r²SCAN+rVV10, for the best-conducting or the mean polarisation predicts that In2NbS2 in R3m has an energy of the lowest-lying plasmon mode for the most conducting or the mean polarization of 4.17 eV.
r²SCAN, for the best-conducting or the mean polarisation predicts that B6Be2CoLu2 in Cmmm has an energy of the lowest-lying plasmon mode for the most conducting or the mean polarization of 19.90 eV.
r²SCAN, for the best-conducting or the mean polarisation gives Bi3Li4Pd3 in I-4m2 an energy of the lowest-lying plasmon mode for the most conducting or the mean polarization of 2.56 eV.
r²SCAN, for the best-conducting or the mean polarisation gives LuP2Pt2Sr in P-3m1 (remark: above a zero of ε1 at 0.89 eV that is too damped to count) an energy of the lowest-lying plasmon mode for the most conducting or the mean polarization of 16.09 eV.
r²SCAN+rVV10, for the best-conducting or the mean polarisation predicts that BaHg5Mg4 in R-3m has an energy of the lowest-lying plasmon mode for the most conducting or the mean polarization of 8.50 eV.
r²SCAN, for the best-conducting or the mean polarisation gives Pt2Au3Al10 in Immm an energy of the lowest-lying plasmon mode for the most conducting or the mean polarization of 2.66 eV.
r²SCAN, for the best-conducting or the mean polarisation predicts that CaIn6Mg in P4/mmm has an energy of the lowest-lying plasmon mode for the most conducting or the mean polarization of 11.51 eV.
r²SCAN, for the best-conducting or the mean polarisation gives Cu6HfSi6Y5 in P-31m (remark: above a zero of ε1 at 0.69 eV that is too damped to count) an energy of the lowest-lying plasmon mode for the most conducting or the mean polarization of 15.32 eV.
r²SCAN, for the best-conducting or the mean polarisation gives Al16Pd9 in Fm-3m an energy of the lowest-lying plasmon mode for the most conducting or the mean polarization of 2.83 eV.
r²SCAN, for the best-conducting or the mean polarisation gives CsCl-type HgMg an energy of the lowest-lying plasmon mode for the most conducting or the mean polarization of 9.12 eV.
r²SCAN, for the best-conducting or the mean polarisation gives NTa2 in P-3m1 an energy of the lowest-lying plasmon mode for the most conducting or the mean polarization of 22.87 eV.
r²SCAN+rVV10, for the best-conducting or the mean polarisation gives RuTe2Zr6 in P-62m (remark: above a zero of ε1 at 1.98 eV that is too damped to count) an energy of the lowest-lying plasmon mode for the most conducting or the mean polarization of 18.08 eV.
r²SCAN, for the best-conducting or the mean polarisation gives MoReTi in P-3m1 (remark: above a zero of ε1 at 1.74 eV that is too damped to count) an energy of the lowest-lying plasmon mode for the most conducting or the mean polarization of 12.22 eV.
r²SCAN, for the best-conducting or the mean polarisation gives Ga3Mg5 in Pnma an energy of the lowest-lying plasmon mode for the most conducting or the mean polarization of 13.07 eV.
r²SCAN, for the best-conducting or the mean polarisation predicts that Mo3Si4 in I4/mmm (remark: above a zero of ε1 at 0.67 eV that is too damped to count) has an energy of the lowest-lying plasmon mode for the most conducting or the mean polarization of 22.57 eV.
r²SCAN, for the best-conducting or the mean polarisation predicts that GeLiZn in P-6m2 has an energy of the lowest-lying plasmon mode for the most conducting or the mean polarization of 14.29 eV.